Relaxed structures from a DFT study of these cases:
- an O vacancy with 2 La in place of 2 Hf beside it near the interface of amorphous HfO2 on amorphous SiO2
- an O vacancy near the interface of amorphous HfO2 on amorphous SiO2

They can include metastable forms and reference structures, such as a clean host or a free molecule. Learned potentials proposed many of the starting structures, and made any amorphous part.

A periodic cell (Hf40O150Si35), relaxed in r2SCAN:
225
Lattice="11 0 0 0 11 0 0 0 24.3671" pbc="T T T"
O 7.029 3.675 0.077
Si 7.986 2.352 0.178
Hf 8.056 7.337 0.157
Hf 3.328 10.756 0.187
O 1.246 3.236 0.555
O 0.802 8.723 0.565
O 7.004 1.232 0.892
Hf 4.344 7.598 0.895
O 9.312 2.776 1.058
Hf 10.611 4.585 1.129
O 1.656 0.251 1.232
O 6.264 7.999 1.248
O 8.746 5.76 1.412
O 9.035 8.677 1.429
Hf 10.828 10.402 1.386
Hf 7.258 10.056 1.48
O 3.967 0.883 1.849
O 3.444 9.26 1.862
O 8.997 0.127 1.964
Hf 2.204 2.072 2.083
O 0.648 5.847 2.278
O 4.146 3.362 2.505
O 3.438 6.69 2.452
Hf 5.64 1.938 2.639
O 0.162 1.33 2.843
O 7.374 2.974 2.922
O 5.821 10.777 2.891
O 0.218 9.127 3.004
Hf 9.255 1.856 3.089
Hf 7.894 4.925 3.119
O 9.81 4.095 3.208
Hf 1.638 7.613 3.211
O 7.572 9.178 3.338
O 1.486 3.416 3.417
Hf 9.353 8.291 3.445
O 5.973 5.502 3.527
Hf 3.713 10.437 3.485
Hf 4.008 5.074 3.655
O 2.545 0.997 3.937
O 8.314 6.657 4.219
Hf 0.383 4.968 4.311
O 8.203 0.59 4.369
O 10.923 7.089 4.424
O 2.767 8.734 4.452
O 5.385 1.657 4.582
O 2.2 5.961 4.57
Hf 6.652 10.161 4.835
Hf 1.144 1.958 5.052
O 10.035 2.28 5.136
O 4.66 10.199 5.213
O 3.861 3.864 5.296
O 7.623 4.413 5.324
O 6.145 8.219 5.397
O 9.337 9.054 5.369
Hf 6.589 6.278 5.536
O 4.528 6.273 5.551
O 0.336 0.118 5.72
O 1.263 3.88 5.821
O 10.158 5.271 5.98
Hf 9.257 0.289 6.07
Hf 4.136 8.367 6.132
Hf 4.447 2.166 6.271
Hf 9.875 7.267 6.279
Hf 9.03 3.602 6.469
Hf 2.734 5.144 6.58
O 2.433 1.656 6.653
O 7.34 10.606 6.684
O 8.005 6.761 7.007
O 8.425 1.796 7.131
O 0.507 7.984 7.178
O 2.85 9.761 7.277
Hf 0.885 10.006 7.265
O 5.949 2.911 7.422
O 3.13 7.024 7.421
O 4.944 0.57 7.509
O 9.85 10.345 7.809
O 3.411 3.692 7.931
O 5.109 8.713 7.909
O 0.016 2.968 8.008
O 1.24 5.461 8.035
Hf 6.836 0.971 8.18
O 5.745 5.766 8.177
O 8.796 4.298 8.304
Hf 1.81 2.227 8.591
O 1.004 0.382 8.73
Hf 7.766 5.988 8.919
Hf 1.744 7.302 8.913
Hf 4.065 10.358 8.911
Hf 5.156 3.962 9.057
Hf 10.754 4.575 9.2
O 9.739 6.497 9.192
Hf 4.869 7.368 9.373
O 3.417 1.303 9.536
O 3.197 8.594 9.639
O 0.466 8.871 9.601
O 6.154 10.445 9.593
O 8.444 1.134 9.702
O 5.984 2.177 9.81
O 6.933 7.559 9.833
Hf 10.16 10.804 9.757
O 3.466 5.989 9.932
O 6.892 4.546 10.168
O 1.259 3.48 10.329
O 0.927 6.165 10.537
O 9.075 9.253 10.586
Hf 7.788 2.778 10.757
O 4.049 3.68 10.828
O 9.599 3.757 10.777
Hf 10.376 7.629 10.863
Hf 7.08 9.307 10.963
O 10.991 0.965 11.085
Hf 4.368 1.722 11.308
O 5.127 8.334 11.3
O 4.026 10.656 11.303
Hf 2.493 4.937 11.416
O 8.973 6.609 11.932
Hf 10.798 2.616 12.041
Si 4.212 9.335 12.208
O 6.263 1.983 12.324
O 7.567 10.727 12.258
O 2.766 1.995 12.447
O 8.724 2.095 12.515
O 0.337 7.961 12.533
O 0.913 4.276 12.941
Si 7.488 1.118 13.017
O 3.416 5.787 12.993
O 7.247 8.168 12.993
O 2.962 8.692 13.002
Si 8.403 7.051 13.35
O 5.247 9.776 13.419
Si 1.996 1.489 13.787
O 0.433 1.831 13.759
O 2.163 10.909 13.95
Si 0.074 7.664 14.082
Si 6.15 8.649 14.147
O 7.718 5.869 14.215
O 9.646 4.157 14.275
Si 4.278 6.004 14.334
O 9.469 7.814 14.314
Si 0.246 4.602 14.422
O 5.297 7.3 14.356
Si 2.35 9.387 14.354
O 7.417 0.92 14.605
O 5.075 4.601 14.603
O 0.461 6.186 14.593
O 0.981 8.725 14.889
O 2.792 2.233 14.967
Si 8.411 4.761 15.178
O 7.034 9.361 15.312
O 3.403 9.304 15.583
O 3.441 6.269 15.721
O 7.224 3.808 15.769
O 0.715 3.926 15.811
Si 7.635 10.828 15.776
Si 5.6 3.921 15.986
O 4.944 2.471 16.33
O 9.181 10.905 16.278
Si 3.384 2.031 16.442
O 9.179 5.422 16.428
O 0.272 1.474 16.849
O 3.084 0.532 16.932
O 6.778 0.279 17.056
Si 0.875 2.983 17.114
Si 3.337 9.956 17.06
O 5.066 4.855 17.217
Si 4.183 6.229 17.169
O 2.47 2.946 17.426
O 5.297 7.385 17.393
Si 9.988 0.683 17.466
O 4.726 9.841 17.799
Si 8.927 5.735 17.986
O 2.319 9.104 17.981
O 7.604 6.583 18.13
O 9.115 1.834 18.238
Si 6.139 10.388 18.225
O 3.081 6.515 18.322
O 0.115 3.519 18.45
O 10.181 6.575 18.528
Si 6.422 7.54 18.55
O 7.003 9.055 18.55
O 10.371 10.609 18.62
O 8.672 4.37 18.804
Si 2.581 7.898 19.043
Si 9.658 3.129 19.066
O 5.962 0.291 19.527
O 1.209 7.604 19.776
Si 10.665 7.24 19.909
O 5.885 7.107 20.019
Si 9.883 10.217 20.121
O 3.639 8.385 20.186
O 9.859 8.608 20.246
O 8.406 10.782 20.435
Si 7.009 0.533 20.712
O 9.67 2.876 20.678
O 7.193 2.122 20.816
O 10.471 6.159 21.104
Si 4.723 7.55 21.063
O 10.893 10.898 21.187
Si 8.36 2.87 21.641
O 3.943 6.272 21.676
O 7.827 4.342 22.027
O 6.338 10.978 22.062
O 5.428 8.489 22.205
Si 0.421 0.328 22.644
O 0.98 1.867 22.593
O 1.04 7.49 22.628
O 5.209 4.223 22.656
Si 10.679 6.553 22.666
O 2.602 4.105 22.758
Si 3.88 5.141 22.854
O 1.722 10.272 22.945
O 8.545 2.041 23.037
Si 6.152 9.704 23.006
Si 6.688 4.631 23.158
O 9.437 7.416 23.163
Si 1.999 2.781 23.486
O 6.756 6.162 23.58
Si 1.592 8.671 23.55
O 10.812 5.292 23.679
O 3.193 8.609 23.832
O 7.522 9.309 23.775
O 10.441 0.029 23.863
O 3.143 1.753 24.003
O 3.927 5.924 24.259
O 5.28 10.204 24.3
